Calculated properties

Compound & Symmetry & System & Method & Remark & Result \\
\hline
corundum (Al2O3) & - & O vacancy, direction-averaged, q = +2, n_def = 1e20 cm⁻³, carrier-phonon scattering not included & r²SCAN + T-matrix and Boltzmann transport & this method missed its lab check on dopants that give free carriers; the defect's scattering is probably a little low; a lower structure may have been missed; this charge state may not be the stable one & lattice thermal conductivity at 300 K with a boundary scattering length of 20 nm 11.3 W m⁻¹ K⁻¹; lattice thermal conductivity at 300 K with a boundary scattering length of 100 nm 18.4 W m⁻¹ K⁻¹; lattice thermal conductivity at 300 K with a boundary scattering length of 1000 nm 27.3 W m⁻¹ K⁻¹ \\
diamond (C) & - & substitutional Sc dopant (Sc_C), q = -1, defect density 1×10²⁰ cm⁻³, without phonon-carrier scattering & HSE06 (partly with r²SCAN force constants) + T-matrix and Boltzmann transport & the same calculation in r2SCAN missed its lab check on dopants that give free carriers; may not be converged in the phonon mesh; from a small supercell, whose images affect the defect strongly & lattice thermal conductivity κ_L at 300 K in the mass-only approximation for defect scattering 847 W m⁻¹ K⁻¹; lattice thermal conductivity at 300 K with defect scattering from force-constant changes only 551 W m⁻¹ K⁻¹ \\
zinc-blende GaAs & F-43m & Si dopant on an As site (Si_As), defect charge -1, carrier-phonon scattering not included & PBEsol (partly with r²SCAN force constants) + T-matrix and Boltzmann transport & the same calculation in r2SCAN missed its lab check on dopants that give free carriers; the defect's scattering is probably a little low & phonon thermal conductivity at 300 K and a defect density of 1 × 10¹⁷ cm⁻³ 35.9 W m⁻¹ K⁻¹; lattice component of the thermal conductivity at 300 K with 1 × 10¹⁸ defects per cm³ 35.9 W m⁻¹ K⁻¹; κ_L at 300 K with 1 × 10¹⁹ defects/cm³ 35.3 W m⁻¹ K⁻¹; lattice thermal conductivity κ_L (300 K, 1e20 defects/cm³) 31.2 W m⁻¹ K⁻¹; lattice thermal conductivity (LTC) with 1 × 10^21 defects/cm^3 at T = 300 K 18.8 W m⁻¹ K⁻¹ \\
rutile SnO2 & P42/mnm & Al dopant on a Sn site (Al_Sn), direction-averaged, q = -1, n_def = 1e20 cm⁻³, carrier-phonon scattering not included & PBEsol (partly with r²SCAN force constants) + T-matrix and Boltzmann transport & the same calculation in r2SCAN missed its lab check on dopants that give free carriers & lattice thermal conductivity κ_L at 300 K in the mass-only approximation for defect scattering 33.4 W m⁻¹ K⁻¹ \\
4H-SiC & - & Ni interstitial (Ni_i), direction-averaged, 4H stacking, uncharged defect & r²SCAN + T-matrix and Boltzmann transport & this method missed its lab check & phonon thermal conductivity at 300 K and a defect density of 1 × 10¹⁷ cm⁻³ 426 W m⁻¹ K⁻¹; lattice component of the thermal conductivity at 300 K with 1 × 10¹⁸ defects per cm³ 406 W m⁻¹ K⁻¹; κ_L at 300 K with 1 × 10¹⁹ defects/cm³ 332 W m⁻¹ K⁻¹; lattice thermal conductivity κ_L (300 K, 1e20 defects/cm³) 195 W m⁻¹ K⁻¹ \\
wurtzite AlN & P63mc & B on N's site, charge -2, no free-carrier scattering, averaged over directions & r²SCAN + T-matrix and Boltzmann transport & this method missed its lab check on dopants that give free carriers; the defect's scattering is probably a little low; the change in the bonds probably reaches beyond the atoms calculated & phonon thermal conductivity at 300 K and a defect density of 1 × 10¹⁷ cm⁻³ 344 W m⁻¹ K⁻¹; lattice component of the thermal conductivity at 300 K with 1 × 10¹⁸ defects per cm³ 339 W m⁻¹ K⁻¹; κ_L at 300 K with 1 × 10¹⁹ defects/cm³ 306 W m⁻¹ K⁻¹; lattice thermal conductivity κ_L (300 K, 1e20 defects/cm³) 188 W m⁻¹ K⁻¹; lattice thermal conductivity (LTC) with 1 × 10^21 defects/cm^3 at T = 300 K 67.0 W m⁻¹ K⁻¹ \\
zinc-blende GeSi & F-43m & interstitial P, ordered model, charge +1, no free-carrier scattering & r²SCAN + T-matrix and Boltzmann transport & this method missed its lab check on dopants that give free carriers; the real, disordered material conducts heat much less well; rough, as an atom is too loosely held to be harmonic & phonon thermal conductivity at 300 K and a defect density of 1 × 10¹⁷ cm⁻³ 127 W m⁻¹ K⁻¹; lattice component of the thermal conductivity at 300 K with 1 × 10¹⁸ defects per cm³ 124 W m⁻¹ K⁻¹; κ_L at 300 K with 1 × 10¹⁹ defects/cm³ 102 W m⁻¹ K⁻¹; lattice thermal conductivity κ_L (300 K, 1e20 defects/cm³) 52.1 W m⁻¹ K⁻¹; lattice thermal conductivity (LTC) with 1 × 10^21 defects/cm^3 at T = 300 K 22.6 W m⁻¹ K⁻¹ \\
wurtzite BeO & - & S dopant on an O site (S_O), neutral defects, 1 × 10²⁰ cm⁻³, directionally averaged & PBEsol (partly with r²SCAN force constants) + T-matrix and Boltzmann transport & the same calculation in r2SCAN missed its lab check & lattice thermal conductivity κ_L at 300 K in the mass-only approximation for defect scattering 266 W m⁻¹ K⁻¹; lattice thermal conductivity at 300 K with defect scattering from force-constant changes only 264 W m⁻¹ K⁻¹ \\
wurtzite ZnO & - & Au dopant on a Zn site (Au_Zn), 1×10²⁰ cm⁻³ defects in the -1 charge state, Au displaced from the lattice site on relaxation, without phonon–carrier scattering & HSE06 (partly with r²SCAN force constants) + T-matrix and Boltzmann transport & the same calculation in r2SCAN missed its lab check on dopants that give free carriers; the defect's scattering is probably a little low & in-plane (⊥ c) lattice thermal conductivity at 300 K 24.8 W m⁻¹ K⁻¹; lattice thermal conductivity along the c axis at 300 K 27.7 W m⁻¹ K⁻¹ \\
hexagonal InN & - & Al dopant on an In site (Al_In), neutral defects, 1 × 10²⁰ cm⁻³, directionally averaged & r²SCAN + T-matrix and Boltzmann transport & this method missed its lab check & lattice thermal conductivity at 300 K with a boundary scattering length of 20 nm 9.88 W m⁻¹ K⁻¹; lattice thermal conductivity at 300 K with a boundary scattering length of 100 nm 21.5 W m⁻¹ K⁻¹; lattice thermal conductivity at 300 K with a boundary scattering length of 1000 nm 41.3 W m⁻¹ K⁻¹ \\
monoclinic Ga2O3 & - & W dopant on a Ga site (W_Ga), Ga_oct site, q = +3, 1×10²⁰ defects cm⁻³, without phonon-electron scattering, cell with b < c < a & PBEsol (partly with r²SCAN force constants) + T-matrix and Boltzmann transport & the same calculation in r2SCAN missed its lab check on dopants that give free carriers; the defect's scattering is probably a little low; the change in the bonds probably reaches beyond the atoms calculated & lattice contribution to the thermal conductivity parallel to a at 300 K 7.68 W m⁻¹ K⁻¹; phonon thermal conductivity in the b direction at 300 K 12.1 W m⁻¹ K⁻¹; lattice contribution to the thermal conductivity normal to both the a and b axes at 300 K 10.1 W m⁻¹ K⁻¹ \\
bixbyite In2O3 & Ia-3 & Ni dopant on an In site (Ni_In), S6 site of the In sublattice, net charge +1, 1x10^20 defects per cm^3, ignoring scattering by free electrons and holes & HSE06 (partly with r²SCAN force constants) + T-matrix and Boltzmann transport & the same calculation in r2SCAN missed its lab check on dopants that give free carriers; the change in the bonds probably reaches beyond the atoms calculated & lattice thermal conductivity κ_L at 300 K in the mass-only approximation for defect scattering 12.5 W m⁻¹ K⁻¹ \\